First-principles data

[an optimally tuned hybrid (PBE-based, with a spin-orbit correction)] Na4MoO4(SO4) (F222): calculated Eg^dir − Eg (optimally tuned hybrid) = 0.04 eV
[DFT-r2SCAN] NiBe2B3 (P2_1/m): mass per unit volume = 4.06 g/cm³, decomposition energy (negative if stable) = 156 meV per atom, E_coh = 5.20 eV/atom, electronic DOS g(EF) = 0.18 per eV per atom
[DFT-HSE06] arsenic triselenide (C2/m): calculated Eg = 1.06 eV [experiment: As2Se3 (amorphous): optical gap 1.8 eV (bulk glass)]
[DFT-r2SCAN] KSnAs (P6_3mc): r2SCAN electronic dielectric constant = 8.75
[DFT-r2SCAN] CmBO3 (P-1): max. atomic moment = 6.43 μ_B, saturation magnetic polarisation Js = 0.00 T, lowest energy among non-FM spin configurations, referenced to FM = -8 meV per magnetic atom
[DFT-r2SCAN] ThFeCo4 (P-6m2): cell volume per atom = 14.4 Å³/atom
[DFT-PBE] La4Ag6O4Se5 (I4/mmm): cell volume per atom = 20.6 Å³/atom
[DFT-PBE] MgBeSi2N4 (I-4): magnetization M = 0.00 μ_B/atom